Computed values

Task: estimate the TPSS result for HfNbO4 [P-42_1m].
Answer: electronic DOS in a window of about ±0.4 eV centered on the Fermi energy 0.559 states/eV per atom

Q: What does r²SCAN give for Nb2Ti3V4 [P-3m1]?
A: The C33 is 207.5 GPa, the C44 is 38.06 GPa, the Poisson's ratio (Hill) is 0.360, the polycrystalline longitudinal elastic wave velocity vl is 5.821 km/s, the transverse wave speed cT in a polycrystalline solid is 2.723 km/s and the θD^el is 365.3 K.

Task: estimate the GGA-PBEsol result for ordered ZnS0.25Se0.5Te0.25 [Pmm2] (pressure: 2 GPa).
Answer: average electron effective mass 0.11 m0

Task: estimate the SevenNet-0 (machine-learned potential) result for Ta6ON5 [I4/mmm].
Answer: C44 77.65 GPa, Poisson's ratio (Hill) 0.340, polycrystalline longitudinal elastic wave velocity vl 5.578 km/s, transverse wave speed cT in a polycrystalline solid 2.745 km/s and θD^el 392.6 K

Task: estimate the HSE result for 2H-ScCuO2 [P6_3/mmc] (sheared by +3% between the [11-20] and [1-100] axes).
Answer: mean NN distance 1.904 angstrom, minimum distance from O to its nearest neighbors 1.836 angstrom and distance from O to its farthest first-shell neighbor 1.836 angstrom

Task: estimate the r²SCAN+D3(BJ) result for TiS2 (titanium(IV) sulfide) [P6_3/mmc].
Answer: ρ 3.222 g/cm3, mean NN distance 2.435 angstrom, cell length a 3.331 angstrom, lattice constant c 12.01 angstrom and closest interatomic contact involving titanium 2.435 angstrom
Measurements on TiS2 (hexagonal, P-3m1) find a density of 3.22 g/cm³.

Q: What does GGA-PBEsol give for Hf2Co6C [Fm-3m]?
A: The highest spin moment of any atom is 0.365 μB, the transverse wave speed cT in a polycrystalline solid is 3.083 km/s and the θD^el is 457.3 K.

Q: What does r²SCAN give for CrCo [Pm-3m]?
A: The electronic DOS in a window of about ±0.4 eV centered on the Fermi energy is 1.125 states/eV per atom, the spin polarization P close to the Fermi level is -23.28 % and the highest spin moment of any atom is 2.718 μB.

Task: estimate the r²SCAN+D3(BJ) result for VNb2S3Se3 [P3m1] (cell parameters taken from TaNb2S3Se3).
Answer: mean NN distance 2.484 angstrom and avg. NN distance at the V site (6 neighbors) 2.447 angstrom

Task: estimate the LDA result for ordered TiIn0.5Al0.5 [P4/mmm] (+0.8% (100) biaxial strain).
Answer: cell volume per atom 17 Å³/atom

Task: estimate the PET-MAD-S 1.6 (machine-learned potential) result for RbLiGeF6 [P312] (remark: without LO-TO splitting).
Answer: highest Γ-point phonon frequency 605 cm^-1

Q: What does r²SCAN+D3(BJ) give for Ca6SO2Br6 [P-31m]?
A: The C13 is 10.37 GPa, the C33 is 34.08 GPa, the C44 is 7.14 GPa and the Poisson's ratio (Hill) is 0.290.